First-principles data

Within SevenNet-0 (machine-learned potential), HfNi$_{2}$Si$_{2}$ (space group I4/mmm) is found to have a ΔE$_{f}$ of -0.8 eV/atom.